Calculated properties

We ran r2SCAN meta-GGA on CuYC [C2/m] and found that its field gradient Vzz (C) is -3.72 ×10²¹ V/m² and its field gradient's asymmetry (C) is 0.20.